First-principles data

HSE06 on r2SCAN geometries gives an O atom (bonded to 1 In and 2 Ga at 1.92 to 2.12 Å) in amorphous InGaZnO4 of low density (5.53 g/cm³) (defect-free, quenched sample 6) (remark: such values missed their lab check; a learned potential made the glass) a ¹⁷O quadrupole coupling constant (C_Q) of 6.66 MHz.